DFT results

InGaZnO₄ (amorphous, low density, 5.24 g/cm³), Ga atom (bonded to 4 O; 3.17 Å from the defect) at an O vacancy holding two H (charge +2; as one H on metal and a hydroxyl; the missing O was bonded to 2 In and 1 Ga; nearest metals Ga at 1.8 Å, In at 2.3 Å, In at 2.4 Å, Ga at 3.2 Å and In at 3.4 Å) / DFT-r2SCAN (remark: not checked against measurements; a learned potential made the glass; without the cell's charged background, about 0.2 eV higher per unit of positive charge; with the core hole its sign may differ) / initial-state Ga 1s binding-energy shift (relative to its element's mean in the defect-free film): -0.32 eV / initial-state Ga 1s binding-energy shift (relative to the same atom without the defect): 0.32 eV